Crystal, Space group, System, Theory, Ionization potential [eV]
Pb3S2Se, I4/mmm, "(110) surface, 6.0 Å film", LAK, 4.42
hafnium trisulfide, P2_1/m, "freestanding sheet, 1 layer", PBE0@PBE, 6.83